DFT results

* Mo3N2 (space group R-3c): r²SCAN resistivity times mean free path along worst axis 11.9 ×10⁻¹⁶ Ω m²